DFT results

Mn₃LiO₄ (No. 65) by r2SCAN+U => largest atomic moment 4.08 μB, magnetisation 0.00 T, size of the spin polarisation at Fermi level 0.00 %, lead of parallel spins over the best other order -51 meV per magnetic atom
SnCu₃ (010) surface (No. 63) by DFT (r2SCAN) => surface energy 0.91 J/m²
tetragonal zirconium oxysulfide by DFT (r2SCAN) => magnetic moment 0.00 μB per atom
rhombohedral bismuth selenide (No. 166), start: r²SCAN by G0W0's levels and their symmetry (from r2SCAN, with HSE06's spin-orbit coupling) => margin of the class by G0W0 0.13 eV, inversion energy by G0W0 (negative if inverted) 0.13 eV
BaIn2ZrSe6 (P-1) by DFT (r2SCAN) => volume 32.5 Å³ per atom
AlZr₆Ge (No. 11) by DFT (r2SCAN) => density 6.30 g/cm³, energy above competing phases 117 meV/atom, cohesive energy 5.54 eV/atom, states at Fermi level 0.88 per eV per atom
Wadsley–Roth VNb₉O₂₅, gap: HSE06, wavelength: 589, thickness: 500 by r2SCAN with independent particles and HSE06's gap, where absorption reaches 1 per μm (remark: by direct transitions alone, 0.58 eV above the indirect gap) => photon energy at which absorption reaches 1 per μm 4.11 eV
AlC (No. 166) by r2SCAN+rVV10 => density 2.83 g/cm³, energy above competing phases 67 meV/atom, cohesive energy 5.86 eV/atom
Cu₃GdO₃ (No. 204) by DFT (r2SCAN) => density 6.89 g/cm³, energy above competing phases 72 meV/atom, cohesive energy 5.05 eV/atom
SrLaAl (P21/m) by DFT (r2SCAN) (remark: the magnetic order is undecided) => magnetic moment 0.04 μB per atom
FeMoSi (No. 62) by DFT (r2SCAN) => magnetic moment 0.00 μB per atom
Fe3N3H2 (Cm) by DFT (r2SCAN) => largest atomic moment 3.24 μB, magnetisation 0.00 T, size of the spin polarisation at Fermi level 0.00 %, lead of parallel spins over the best other order -297 meV per magnetic atom